Calculations on ordered Rb$_{0.5}$K$_{0.5}$CuO$_{2}$(010) in #38 (film thickness 4.7 Å) with DFT-PBEsol yield a valence band maximum below the vacuum level of 3.16 eV. Calculations on a two-dimensional structure of Ga$_{3}$Te$_{2}$Se in #8 (1L nanosheet) with r2SCAN+rVV10 yield a valence band maximum below the vacuum level of 5.36 eV. With DFT-r2SCAN, we obtain for the (11-20) surface of CdZnO2 in P3m1 (5.1 Å film) a valence band maximum below the vacuum level of 5.87 eV. With DFT-PBE, we obtain for a two-dimensional structure of Bi$_{2}$InSbTe$_{6}$ (remark: doubtful) a valence band maximum below the vacuum level of 5.12 eV.